- TaN (P-6m2), Zn diffusing by the vacancy mechanism, substitutional on the N site, paired with V_N: optB86b-vdW on r2SCAN geometries (remark: not checked against measurements; may not be converged with the cell's size) solute–vacancy binding enthalpy at 0 K (positive when the pair is bound) 0.81 eV
- diamond cubic Si (Fd-3m), substitutional Sn dopant adjacent to a substitutional S dopant (Sn_Si–S_Si), charge +1, spin 1/2, about C3v symmetry, nucleus: Si with 4 Si at 2.35 to 2.36 Å, 8.12 Å from the atom with the most spin, mean of 3 alike: HSE06 (remark: probably depends on the cell's size; the isotropic part lacks core polarization) smallest-magnitude principal value of the ²⁹Si hyperfine tensor -9.41 MHz, ²⁹Si hyperfine parameter A_2 (principal values ordered by magnitude) -9.42 MHz, silicon-29 hyperfine interaction along the principal axis of strongest coupling -10.1 MHz
- amorphous Ga-Zn oxide (Ga:Zn = 1:1), Ga atom (bonded to 4 O; to 5 O without the defect; 3.49 Å from the defect) at interstitial H (charge -1; as H on metal; nearest metals Zn at 1.6 Å, Zn at 1.7 Å, Ga at 3.2 Å, Ga at 3.2 Å and Ga at 3.5 Å): r²SCAN (remark: not checked against measurements; a learned potential made the glass; usually not the lowest form at this charge; includes a lasting rearrangement of the glass; without the cell's charged background, about 0.2 eV higher per unit of positive charge; with the core hole its sign may differ) initial-state Ga 1s core-level binding energy shift relative to the Ga average in the defect-free film -0.22 eV, defect-induced initial-state shift in the Ga 1s binding energy of the same atom -0.02 eV
- β-Si3N4 (P63/m), Hg replacing Si (Hg_Si), charge 0, spin 1, about Cs symmetry, nucleus: Si with 4 N at 1.71 to 1.74 Å, 4.19 Å from the atom with the most spin, mean of 2 alike: HSE06 (remark: the isotropic part lacks core polarization) smallest-magnitude principal value of the ²⁹Si hyperfine tensor 11.4 MHz, ²⁹Si hyperfine parameter A_2 (principal values ordered by magnitude) 12.1 MHz, silicon-29 hyperfine interaction along the principal axis of strongest coupling 12.5 MHz
- quartz (SiO2) (P3221), P replacing Si adjacent to C replacing O (P_Si–C_O), net magnetization 1 μB (q = +2), 2 μB (q = +1), metastable geometry for q = +1: DD-r2SCAN (remark: one charge is never the lowest (negative U); it has rearranged away from the named sites; the pair isn't bound at some charges; such values missed their lab check) photon energy of vertical emission on electron capture at charge +2, if radiative 2.22 eV, vertical defect-to-conduction-band transition energy, initial charge +1 7.79 eV, vertical photoluminescence energy for hole capture at charge +1 2.80 eV, vertical valence-band-to-defect transition energy, initial charge +2 8.37 eV
- BN (F-43m), C on N's site next to S on N's site, charge +1, spin 1/2, about Cs symmetry, nucleus: B with 3 N at 1.56 to 1.59 Å and 1 C at 1.57 Å, 1.57 Å from the atom with the most spin, mean of 2 alike: HSE06 (remark: in a test radical the isotropic part was over 25% off the all-electron value) isotropic hyperfine parameter a for ¹¹B -12.0 MHz, dipolar hyperfine coupling T of ¹¹B (A∥ = a_iso + 2T) 1.39 MHz
- Rh(C2H4)2(acac) adsorbed on Rh(111) precovered with 1.3 acac per nm², 1.57 nm² cell, acac: acetylacetonate: r2SCAN+rVV10//rev-vdW-DF2 (remark: the same calculation in rev-vdW-DF2 missed its lab check on clean surfaces; the slab's lower magnetic state isn't used) energy of adsorption (negative = exothermic) -2.95 eV
- amorphous In-Ga oxide (In:Ga = 1:2), O atom (bonded to 3 In and 1 Ga; 3.10 Å from the defect) at an O vacancy (charge 0; the missing O was bonded to 2 In and 2 Ga; nearest metals In at 1.8 Å, Ga at 2.1 Å, Ga at 2.1 Å, In at 2.6 Å and Ga at 3.3 Å): r²SCAN (remark: such values missed their lab check; a learned potential made the glass) ¹⁷O C_Q -3.06 MHz, quadrupolar asymmetry parameter η_Q 0.84
- GaN(10-10), with one F on each top Ga and one H on each top N, Cl atom (in Cl2MoO2; bonded to Mo; one of 2 alike) of reacted MoO2Cl2 (turned into Cl2FMoO2 (with F from the slab, on F and Ga)), 1.01 nm⁻² coverage: r2SCAN ΔSCF on r2SCAN+rVV10 geometries (remark: its lab check passed, but had no case like this; other products may be lower) BE(Cl 2p3/2) relative to E_vac of the surface prior to adsorption (single-line experimental calibration) 204.57 eV
- CuAl2 (I4/mcm), Mn-Mn pair (Mn on Cu's site), θ phase structure, 96-site supercell, 4.31 Å apart, on lattice sites 4.24 Å apart, sharing 2 host neighbours, antiparallel moments: RPBE on rescaled r2SCAN geometries (remark: not checked against measurements; the functionals find different magnetic states) E_bind (> 0 attractive, < 0 repulsive) -0.057 eV
- Ge diffusing along the (11-22)[1-100] STGB of hcp Ru: r²SCAN (remark: this method missed its lab check) Q ∥ [1-100] (incl. any defect formation) 3.84 eV, Q ∥ [11-2-3] (incl. any defect formation) 3.52 eV, minimum activation energy over directions, referenced to bulk diffusion -0.93 eV, lowest grain-boundary diffusion activation energy relative to bulk, including the segregation energy -1.29 eV
- amorphous phase of In-Ga-Zn-O with 1:4:1 cation stoichiometry, O atom (bonded to 1 In, 2 Ga and 1 Zn; 2.43 Å from the defect) at interstitial H (charge -1; as H on metal; nearest metals Ga at 1.7 Å, Ga at 1.8 Å, Ga at 2.6 Å, Zn at 2.7 Å and In at 3.1 Å): r²SCAN (remark: such values missed their lab check; a learned potential made the glass; usually not the lowest form at this charge) ¹⁷O C_Q -3.25 MHz, quadrupolar asymmetry parameter η_Q 0.75
- wurtzite AlN (P63mc), B on Al's site next to Si on Al's site, charge 0, spin 1/2, about C1 symmetry, nucleus: Al with 4 N at 1.89 to 1.94 Å, 3.09 Å from the atom with the most spin: r2SCAN on HSE06 geometries (remark: the isotropic part lacks core polarization) isotropic hyperfine parameter a for ²⁷Al 31.3 MHz, ²⁷Al dipolar hyperfine coupling b (A_∥ = a_iso + 2b) 1.90 MHz
- amorphous indium zinc oxide with an atomic In:Zn ratio of 5:1, O atom (bonded to 2 In and 2 Zn at 1.97 to 2.28 Å), melt-quench model no. 4, without defects: HSE06 on r2SCAN geometries (remark: such values missed their lab check; a learned potential made the glass; the sign means little, as η is near 1) ¹⁷O C_Q -3.17 MHz
- gaseous WO2Br2, name: dibromodioxotungsten: binary-encounter-Bethe (BEB) theory on G0W0 levels//ωB97X-D3(BJ) (remark: not checked against measurements) electron collisional ionisation rate coefficient in a Maxwellian plasma with kT_e = 2 eV 2.4e-16 m³/s, electron collisional ionisation rate coefficient in a Maxwellian plasma with kT_e = 3 eV 2.4e-15 m³/s, electron collisional ionisation rate coefficient in a Maxwellian plasma with kT_e = 5 eV 1.8e-14 m³/s, electron collisional ionisation rate coefficient in a Maxwellian plasma with kT_e = 10 eV 9.9e-14 m³/s
- reaction MoH2(EtCp)2* + H* → MoH2(EtCp)* + EtCpH* on Mo(110) precovered with 9.1 H per nm², 1.75 nm² cell, EtCpH: 1-ethylcyclopentadiene: optB88-vdW//rev-vdW-DF2 (remark: the same calculation in rev-vdW-DF2 missed its lab check on clean surfaces' barriers; an adsorbate's ring lies on the surface, and has nearly left its metal; the barrier may be too low, as DFT didn't follow the whole path; DFT didn't follow the whole path) reaction barrier referenced to the separately adsorbed reactants 2.85 eV